Calculated properties

AlCuNi (space group I4mm), (110) surface plane, 12.3 Å film by PBEsol -> average nearest-neighbor distance ⟨d_NN⟩ 2.427 Å, vertical distance between the film's topmost and bottommost nuclei 10.50 Å, separation of the closest pair of atoms 2.348 Å
CsCl-type CoHf, (110) surface plane, 8.9 Å film by PBE -> average nearest-neighbor distance ⟨d_NN⟩ 2.594 Å, vertical distance between the film's topmost and bottommost nuclei 6.668 Å, separation of the closest pair of atoms 2.522 Å
LiNaNb2O6 (space group R3), Cl atom occupying an O lattice site (ClO) (site 1 of 2), 1 in 24 by r²SCAN -> cell spin magnetic moment 1 Bohr magnetons, largest local spin magnetic moment μ_spin 0.212 Bohr magnetons
InN2Sc (space group P3m1), (11-20) surface plane, 5.3 Å film by LDA -> surface energy σ 1.80 J/m²
ScAl2Ga3As6 (space group P31m) by PBE -> electron band mass 0.07 m0
C4GeSi5 (space group Cm), neutral C vacancy defect (VC) (site 4 of 4), 30-atom cell by PBEsol -> N(E) within ~0.4 eV of E_F 0.063 states/eV per atom
LiMnF3 (space group P6322), neutral Cu interstitial, 30-atom cell by PBE (remark: not the ground state) -> maximum host-atom displacement Δr_max 0.214 Å
FeMnNi (space group P3m1), (11-20) surface plane, 3.6 Å film by PBEsol (remark: doubtful) -> average nearest-neighbor distance ⟨d_NN⟩ 2.386 Å, vertical distance between the film's topmost and bottommost nuclei 2.805 Å, separation of the closest pair of atoms 2.363 Å
Ca2F6Pb (space group P-3m1), (10-10) surface plane, 7.0 Å film by PBE0@PBE -> calculated smallest direct gap 7.178 eV
zinc-blende InP (space group F-43m), (110) surface, 12.6 Å film by PBE -> surface energy σ 0.58 J/m²; vs measured: surface energy = 0.86 J/m² (single crystal, (110) face, indentation bend fracture)
As2S3 (arsenic trisulfide), neutral S vacancy defect (VS) (site 2 of 2) in a sheet, 30-atom cell by PBE (remark: doubtful) -> EA 3.91 eV
InAl4P2As3 (space group R3m), (11-20) surface, 8.0 Å film by PBEsol -> EA 4.28 eV